Task: estimate the DFT (r2SCAN) result for tetragonal Bi$_{4}$Ti$_{3}$O$_{12}$.
Answer: first-step weight loss due to O$_{2}$ release 5.1 %

Q: What does DFT (r2SCAN) give for LiCuO2 in C2/m?
A: The first-step weight loss due to O$_{2}$ release is 5.2 %.